* amorphous InGaZnO<sub>4</sub> generated with a cooling rate of 270 K/ps, In atom (bonded to 5 O at 2.02 to 2.31 Å), defect-free, quenched sample 7: HSE06 on r2SCAN geometries (remark: such values missed their lab check, which had only other elements; a learned potential made the glass) C_Q (e²qQ/h) of ¹¹⁵In -290 MHz